formula & system & theory & remark & reactive chemisorption energy, gas-phase reference (negative = exothermic) [eV] \\
\hline
CO/β-Si$_3$N$_4$(0001) adsorption system with site densities of 6.0 per nm² for NH$_2$ and 6.0 per nm² for NH & coverage 0.67 per nm², reacted: CH2NO (with NH2 from the surface, on Si) & rev-vdW-DF2//r2SCAN+rVV10 & not checked against measurements; other products may be lower & -0.26 \\
GaEt3 adsorbed on hydroxylated wurtzite ZnO(0001), with 5.6 bridging OH per nm² & coverage 0.92 per nm², reacted: split into GaC4H10 (on O) and C2H5 (on Zn), 1 Ga-C bond opened & RPBE-D3//r2SCAN+rVV10 & not checked against measurements; the slab has an unscreened polarization field; other products may be lower & -2.48 \\
adsorbed SiHCl$_3$ on bare amorphous InGaZnO$_4$ & coverage 0.86 per nm², reacted: split into SiHCl2 (on O and Zn) and Cl (on Ga), 1 Si-Cl bond opened & RPBE-D3//r2SCAN+rVV10 & not checked against measurements; one small patch, and a learned potential made the glass; other products may be lower & -2.58 \\
SiH$_2$Cl$_2$ on the hydroxylated (0001) surface of hexagonal La$_2$O$_3$ carrying 10.0 OH groups per nm² & coverage 0.83 per nm², reacted: split into SiH2 (on O) and 2 × Cl (on La), 2 Si-Cl bonds opened & rev-vdW-DF2//r2SCAN+rVV10 & not checked against measurements; one of several forms of this termination; the surface is metastable, as it has a lower form; other products may be lower & -3.05 \\
atomic H adsorbed on α-cristobalite SiO2(101) with 4.9 Si-CH3 per nm² & coverage 0.61 per nm², reacted: CH4 (with CH3 from the surface, unbound) & r2SCAN+rVV10 & not checked against measurements; other products may be lower & -0.70 \\
GeCl$_4$ adsorbed on Si(100)-(2×1) with one OH and one H per dimer, all OH on the same side of the row & coverage 0.85 per nm², reacted: split into GeCl3 (on Si) and Cl (on Si), 1 Ge-Cl bond opened & r2SCAN+rVV10 & not checked against measurements; the clean slab may have lower forms; other products may be lower & -1.37 \\
Br$_2$ on an otherwise clean W(110) surface & coverage 0.88 per nm², reacted: split into 2 × Br (on W), 1 Br-Br bond opened & rev-vdW-DF2 & the same calculation in r2SCAN+rVV10 missed its lab check & -5.34 \\
adsorbed SF$_6$ on clean NiAl(110) & coverage 1.08 per nm², reacted: split into SF3 (on Ni) and 3 × F (on Al), 3 S-F bonds opened & rev-vdW-DF2 & the same calculation in r2SCAN+rVV10 missed its lab check; other products may be lower & -4.49 \\
ZrCl$_4$ adsorbate on the unpassivated Ta-terminated θ-TaN(0001) surface & coverage 1.12 per nm², reacted: split into ZrCl2 (on Ta) and 2 × Cl (on Ta), 2 Zr-Cl bonds opened & vdW-DF2 & the same calculation in r2SCAN+rVV10 missed its lab check; the surface is metastable, as it has a lower form; other products may be lower & -2.74 \\
SiMe2Cl2 adsorbed on bare Cu(111) & coverage 1.14 per nm², reacted: split into SiC2H6Cl (on Cu) and Cl (on Cu), 1 Si-Cl bond opened & rev-vdW-DF2 & the same calculation in r2SCAN+rVV10 missed its lab check; other products may be lower & -0.81 \\
TMG on clean Pd(111) & coverage 0.95 per nm², reacted: split into GaCH3 (on Pd) and 2 × CH3 (on Pd), 2 Ga-C bonds opened & rev-vdW-DF2 & the same calculation in r2SCAN+rVV10 missed its lab check & -2.62 \\
GaEt3 adsorbed on fluorinated bixbyite In2O3(111), with 10.1 F per nm² & coverage 0.56 per nm², reacted: split into GaC4H10 (on F) and C2H5 (on O), 1 Ga-C bond opened & rev-vdW-DF2//r2SCAN+rVV10 & not checked against measurements; electrons probably enter the slab's conduction band, so it's sensitive to the cell and method; one of several forms of this termination; other products may be lower & -2.58 \\